{"compound": "amorphous SiO2 with 4.1 OH per nm²", "system": "reaction O-H* + O-SnMe3* → (O)2SnMe2* + CH4 (later ligand exchange; following O-H* + SnMe4 → O-SnMe3* + CH4; the grafted Sn is bonded to one O of the surface), 1.45 nm² cell", "method": "r2SCAN+rVV10", "remark": "may be largely strain; one patch of a glass that a learned potential made", "calculated gap between the highest occupied and lowest unoccupied levels of the reacted thin slab (surface states included, any gaseous product removed) [eV]": 5.84}
{"compound": "H-covered Si(111)", "system": "reaction SnH4(g) + H* → SnH3* + H2(g) (exchange with a surface group; the molecule's Sn atom gives one of its own H atoms to the leaving group, and takes the surface's) at a surface Si atom, 1.15 nm² cell", "method": "HSE06-D3(BJ)//r2SCAN+rVV10", "remark": "its k-points omit Γ, so the gap may be too wide", "calculated energy gap of the unreacted thin slab including surface states [eV]": 1.68, "vacuum-referenced highest occupied level of the unreacted slab [eV]": -5.24, "vacuum-referenced LUMO level of the slab prior to the reaction [eV]": -3.56, "calculated gap between the highest occupied and lowest unoccupied levels of the reacted thin slab (surface states included, any gaseous product removed) [eV]": 1.68, "slab HOMO energy vs. vacuum after reaction (any gas-phase product removed) [eV]": -5.28, "energy of the slab's lowest unoccupied state relative to the vacuum level after reaction and removal of any gas-phase product [eV]": -3.60}
{"compound": "β-Si3N4(10-10) with 4.5 NH2 and 4.5 NH per nm²", "system": "etch step (*N)3SiF + HF(g) → (*N)2SiF2 + *NH (HF breaking the Si-N back bond), 1.32 nm² cell", "method": "HSE06-D3(BJ)//r2SCAN+rVV10", "calculated E_gap (thin slab, incl. surface states, before reaction) [eV]": 4.86, "vacuum-aligned HOMO level of the starting slab [eV]": -5.67, "E_LUMO − E_vac of the slab before reaction [eV]": -0.81, "calculated thin-slab band gap including surface states at the transition state [eV]": 5.02, "calculated HOMO–LUMO gap of the thin slab with the reaction products adsorbed, including surface states [eV]": 4.75}
{"compound": "GaN(10-10), with one NH2 on each top Ga and one H on each top N", "system": "reaction NH2* + H2O2 → OOH* + NH3 (surface group's replacement), 0.99 nm² cell", "method": "HSE06-D3(BJ)//r2SCAN+rVV10", "calculated energy gap of the unreacted thin slab including surface states [eV]": 3.57, "vacuum-referenced highest occupied level of the unreacted slab [eV]": -5.72, "vacuum-referenced LUMO level of the slab prior to the reaction [eV]": -2.15, "calculated gap between the highest occupied and lowest unoccupied levels of the reacted thin slab (surface states included, any gaseous product removed) [eV]": 3.58, "slab HOMO energy vs. vacuum after reaction (any gas-phase product removed) [eV]": -5.84, "energy of the slab's lowest unoccupied state relative to the vacuum level after reaction and removal of any gas-phase product [eV]": -2.27}
{"compound": "(0001) face of 4H-SiC with one hydrogen atom bonded to every surface silicon atom", "system": "etch step (*C)3Si• + CHF3(g) → (*C)3SiF + CHF2(g) (the dangling bond taking F from CHF3), A_cell = 0.98 nm²", "method": "HSE06-D3(BJ)//r2SCAN+rVV10", "remark": "on the hexagonally stacked one of this polytype's two terraces", "calculated E_gap (thin slab, incl. surface states, before reaction) [eV]": 2.21, "vacuum-aligned HOMO level of the starting slab [eV]": -5.63, "E_LUMO − E_vac of the slab before reaction [eV]": -3.42, "calculated thin-slab band gap including surface states at the transition state [eV]": 0.99, "calculated electronic band gap of the thin slab model at the end of the step, including surface states, with any evolved gas removed [eV]": 3.42, "slab HOMO energy vs. vacuum after reaction, with any gas-phase product removed [eV]": -6.71}
{"compound": "H-Ge(110) surface with each top Ge atom singly terminated", "system": "etch step (*Ge)(*GeH)2GeH + F2(g) → (*Ge)(*GeH)2GeF + HF(g) (F2 replacing H), A_cell = 1.36 nm²", "method": "HSE06-D3(BJ)//r2SCAN+rVV10", "remark": "its k-points omit Γ, so the gap may be too wide", "calculated E_gap (thin slab, incl. surface states, before reaction) [eV]": 2.47, "vacuum-aligned HOMO level of the starting slab [eV]": -5.13, "E_LUMO − E_vac of the slab before reaction [eV]": -2.66, "calculated electronic band gap of the thin slab model at the end of the step, including surface states, with any evolved gas removed [eV]": 2.47, "slab HOMO energy vs. vacuum after reaction, with any gas-phase product removed [eV]": -5.36, "slab LUMO energy vs. vacuum after reaction, with any gas-phase product removed [eV]": -2.89}
{"compound": "(2×1)-reconstructed Si0.5Ge0.5(100) surface with each dimer atom terminated by one hydrogen atom", "system": "etch step (*Si)Si(OH)3 + H2O(g) → *SiH + Si(OH)4(g) (H2O breaking the last Si-Si back bond; once the site has reacted with 2 H2O), site: Si, initial bonds (Å): O 1.63, O 1.64, O 1.64, Si 2.35, bond broken: 2.35 Å, cell area: 1.22 nm²", "method": "HSE06-D3(BJ)//r2SCAN+rVV10", "remark": "its k-points omit Γ, so the gap may be too wide; one random arrangement of the alloy", "calculated E_gap (thin slab, incl. surface states, before reaction) [eV]": 2.20, "vacuum-aligned HOMO level of the starting slab [eV]": -5.37, "E_LUMO − E_vac of the slab before reaction [eV]": -3.17, "calculated thin-slab band gap including surface states at the transition state [eV]": 1.95}
{"compound": "fluorinated wurtzite ZnO(10-10) with 11.9 F per nm²", "system": "etch step *ZnF + *O + HF(g) + H2O(g) → *ZnF-F + *O-H + H2O(g), where F is shared with Zn and Zn (HF splitting its H-F bond over ZnF and O, with H2O as the proton's relay), before the step the site Zn has bonds of 1.88, 1.93 and 1.99 (to O) and 2.05 Å (to F), 1.34 nm² slab cell", "method": "HSE06-D3(BJ)//r2SCAN+rVV10", "remark": "the surface is metastable, as it has a lower form", "calculated E_gap (thin slab, incl. surface states, before reaction) [eV]": 3.03, "vacuum-aligned HOMO level of the starting slab [eV]": -8.91, "E_LUMO − E_vac of the slab before reaction [eV]": -5.89, "calculated electronic band gap of the thin slab model at the end of the step, including surface states, with any evolved gas removed [eV]": 2.99, "slab HOMO energy vs. vacuum after reaction, with any gas-phase product removed [eV]": -8.66, "slab LUMO energy vs. vacuum after reaction, with any gas-phase product removed [eV]": -5.67}
{"compound": "adsorbate-free GaP(110)", "system": "etch step *PH2 + *PH → *P + PH3(g) (PH3 forming from PH2 and a neighbouring PH; once the site has reacted with 3 HF), A_cell = 1.25 nm²", "method": "HSE06-D3(BJ)//r2SCAN+rVV10", "remark": "its k-points omit Γ, so the gap may be too wide; the product's form varies between like surfaces", "calculated electronic band gap of the thin slab model at the end of the step, including surface states, with any evolved gas removed [eV]": 2.23, "slab HOMO energy vs. vacuum after reaction, with any gas-phase product removed [eV]": -6.66, "slab LUMO energy vs. vacuum after reaction, with any gas-phase product removed [eV]": -4.42}
{"compound": "pristine (001) facet of monoclinic-phase ZrO2", "system": "etch step HCl(g) → Cl (on 2 Zr) + H (on 1 O), with the surface's O-Zr formed (HCl splitting its H-Cl bond, starting over Zr and O), A_cell = 1.07 nm²", "method": "HSE06-D3(BJ)//r2SCAN+rVV10", "remark": "the surface is metastable, as it has a lower form", "calculated E_gap (thin slab, incl. surface states, before reaction) [eV]": 5.05, "vacuum-aligned HOMO level of the starting slab [eV]": -8.05, "E_LUMO − E_vac of the slab before reaction [eV]": -3.00, "calculated HOMO–LUMO gap of the thin slab with the reaction products adsorbed, including surface states [eV]": 4.75}
{"compound": "hydroxylated α-Al2O3(0001) surface with 15.3 nm⁻² of bridging OH", "system": "reaction O-AlMeCl* + N2O → O-AlCl(OMe)* + N2 (oxidant's insertion; following O-H* + AlMe2Cl → O-AlMeCl* + CH4; the grafted Al is bonded to one O and two OH of the surface), A_cell = 1.37 nm²", "method": "HSE06-D3(BJ)//r2SCAN+rVV10", "calculated energy gap of the unreacted thin slab including surface states [eV]": 5.56, "vacuum-referenced highest occupied level of the unreacted slab [eV]": -6.87, "vacuum-referenced LUMO level of the slab prior to the reaction [eV]": -1.31, "calculated band gap of the thin slab at the transition state (surface states included) [eV]": 3.10, "calculated gap between the highest occupied and lowest unoccupied levels of the reacted thin slab (surface states included, any gaseous product removed) [eV]": 5.96, "slab HOMO energy vs. vacuum after reaction (any gas-phase product removed) [eV]": -7.12}
{"compound": "bare anatase TiO2(101)", "system": "reaction Si2Cl6 → SiCl3* + SiCl3* (dissociative adsorption; SiCl3 = trichlorosilyl), A_cell = 1.16 nm²", "method": "HSE06-D3(BJ)//r2SCAN+rVV10", "calculated energy gap of the unreacted thin slab including surface states [eV]": 4.04, "vacuum-referenced highest occupied level of the unreacted slab [eV]": -8.58, "vacuum-referenced LUMO level of the slab prior to the reaction [eV]": -4.54, "calculated band gap of the thin slab at the transition state (surface states included) [eV]": 1.52, "calculated HOMO–LUMO gap of the thin slab with adsorbed reaction products (including surface states) [eV]": 1.95}
{"compound": "AlN(10-10), with one OH on each top Al and one H on each top N", "system": "reaction O-H* + ZnEt2 → O-ZnEt* + C2H6 (first ligand exchange), 0.93 nm² cell", "method": "HSE06-D3(BJ)//r2SCAN+rVV10", "calculated energy gap of the unreacted thin slab including surface states [eV]": 5.86, "vacuum-referenced highest occupied level of the unreacted slab [eV]": -7.55, "vacuum-referenced LUMO level of the slab prior to the reaction [eV]": -1.69, "calculated band gap of the thin slab at the transition state (surface states included) [eV]": 4.32, "calculated gap between the highest occupied and lowest unoccupied levels of the reacted thin slab (surface states included, any gaseous product removed) [eV]": 4.94, "slab HOMO energy vs. vacuum after reaction (any gas-phase product removed) [eV]": -6.72}